At the HSE level, interstitial H in monoclinic HfO2 (P21/c) (charge 0, spin 1/2, about C1 symmetry, nucleus: O with 4 Hf at 2.12 to 2.25 Å and 1 H at 2.20 Å, 2.2 Å from the atom with the most spin) (remark: this charge is never the stable one) shows a ¹⁷O hyperfine coupling (A$_{xx}$ + A$_{yy}$ + A$_{zz}$)/3 of -31.5 MHz, an anisotropic ¹⁷O hyperfine coupling constant b (A∥ = a + 2b) of -8.07 MHz, a nuclear quadrupole coupling constant of ¹⁷O of -0.71 MHz, an EFG asymmetry (V$_{xx}$ − V$_{yy}$)/V$_{zz}$ of 0.78, a site spin magnetisation (Voronoi-cell integration) of 0.047 electrons and an atomic s spin population ρ$_{s}$ (PAW sphere) of 0.004 electrons. At the HSE level, Al$_{Si}$–C$_{Si}$ in alpha-quartz SiO$_{2}$ (charge 0, spin 1/2, about C1 symmetry, nucleus: O with 1 Si at 1.66 Å, with the most spin) shows a ¹⁷O hyperfine coupling (A$_{xx}$ + A$_{yy}$ + A$_{zz}$)/3 of -39.0 MHz, an anisotropic ¹⁷O hyperfine coupling constant b (A∥ = a + 2b) of -135 MHz, a nuclear quadrupole coupling constant of ¹⁷O of -15.7 MHz, an EFG asymmetry (V$_{xx}$ − V$_{yy}$)/V$_{zz}$ of 0.46, a site spin magnetisation (Voronoi-cell integration) of 0.929 electrons and an atomic s spin population ρ$_{s}$ (PAW sphere) of 0.012 electrons. According to r2SCAN on HSE06 geometries, the point defect O$_{i}$ in alpha-Al$_{2}$O$_{3}$ (#167) (charge -1, spin 1/2, about C2 symmetry, nucleus: O with 3 Al at 1.84 to 1.99 Å and 1 O at 1.86 Å, part of the defect and with the most spin, mean of 2 alike) (remark: this charge is never the stable one; in a test radical the isotropic part was over 25% off the all-electron value) has a ¹⁷O hyperfine coupling (A$_{xx}$ + A$_{yy}$ + A$_{zz}$)/3 of -84.7 MHz and an anisotropic ¹⁷O hyperfine coupling constant b (A∥ = a + 2b) of -82.6 MHz.